{"formula": "monoclinic ZrTaSi2", "sg": "P2_1/m", "xc": "MS-PBEl", "ΔH_f [eV atom⁻¹]": -0.6}
{"formula": "rhombohedral ZnVF6", "sg": "R-3m", "xc": "r²SCAN-L", "ΔH_f [eV atom⁻¹]": -2.5}
{"formula": "hexagonal VNiC", "sg": "P-62m", "xc": "r2SCAN meta-GGA", "ΔH_f [eV atom⁻¹]": -0.1}
{"formula": "monoclinic CsRbThSnS4", "sg": "P2/m", "xc": "MACE-MPA-0 (machine-learned potential)", "ΔH_f [eV atom⁻¹]": -1.4}
{"formula": "orthorhombic ZrRuGa", "sg": "Imma", "xc": "GGA-PBEsol", "ΔH_f [eV atom⁻¹]": -0.5}
{"formula": "trigonal CaLaCu2As2", "sg": "P-3m1", "xc": "r²SCAN+SOC", "ΔH_f [eV atom⁻¹]": -1.0}
{"formula": "rhombohedral Zr3BN", "sg": "R32", "xc": "HSE06 hybrid DFT", "remark": "doubtful: it includes the strain energy of another functional's geometry", "ΔH_f [eV atom⁻¹]": -1.0}
{"formula": "hexagonal KIrS2", "sg": "P6_3/mmc", "xc": "r2SCAN meta-GGA", "ΔH_f [eV atom⁻¹]": -0.9}
{"formula": "triclinic AlClBr2", "sg": "P1", "xc": "DFT-LDA", "remark": "doubtful: it includes the strain energy of another functional's geometry", "ΔH_f [eV atom⁻¹]": -1.6}
{"formula": "Cu2GeSSe2", "sg": "Cmc21", "xc": "GGA-PBEsol", "ΔH_f [eV atom⁻¹]": -0.3}
{"formula": "cubic BaSrY4O8", "sg": "F-43m", "xc": "SevenNet-l3i5 (machine-learned potential)", "ΔH_f [eV atom⁻¹]": -3.3}
{"formula": "AgInSeTe", "sg": "I212121", "xc": "r2SCAN meta-GGA", "ΔH_f [eV atom⁻¹]": -0.4}
{"formula": "monoclinic AsSeI", "sg": "P2_1/m", "xc": "r²SCAN+D3(BJ)", "ΔH_f [eV atom⁻¹]": -0.3}
{"formula": "rhombohedral CoNiGe2Si2", "sg": "R-3m", "xc": "DFT-LDA", "remark": "doubtful: it includes the strain energy of another functional's geometry", "ΔH_f [eV atom⁻¹]": -0.4}
{"formula": "BeCd3Te4", "sg": "Pmm2", "xc": "PET-MAD-S 1.6 (machine-learned potential)", "ΔH_f [eV atom⁻¹]": -0.5}
{"formula": "rhombohedral FrRb2Ag3Sb2", "sg": "R-3m", "xc": "r2SCAN meta-GGA", "ΔH_f [eV atom⁻¹]": -0.4}
{"formula": "orthorhombic Cd3Hg2S4Te", "sg": "Imm2", "xc": "r2SCAN meta-GGA", "ΔH_f [eV atom⁻¹]": -0.5}
{"formula": "rhombohedral Ga3BP4", "sg": "R3m", "xc": "GGA-PBEsol", "ΔH_f [eV atom⁻¹]": -0.2}
{"formula": "Sc3InAl2N6", "sg": "P-3m1", "xc": "r2SCAN meta-GGA", "ΔH_f [eV atom⁻¹]": -1.5}
{"formula": "monoclinic Ta3NbAsP3", "sg": "Cm", "xc": "SOGGA", "ΔH_f [eV atom⁻¹]": -1.0}
{"formula": "triclinic GaBiSSe3", "sg": "P1", "xc": "GGA-PBEsol", "ΔH_f [eV atom⁻¹]": -0.3}
{"formula": "orthorhombic GaAl2N3", "sg": "Immm", "xc": "GGA-PBEsol", "ΔH_f [eV atom⁻¹]": -1.0}
{"formula": "trigonal MgPb3Sn2Se6", "sg": "P3m1", "xc": "HSE06 hybrid DFT", "ΔH_f [eV atom⁻¹]": -0.6}
{"formula": "cubic NaLiS", "sg": "F-43m", "xc": "GGA-PBEsol", "ΔH_f [eV atom⁻¹]": -1.1}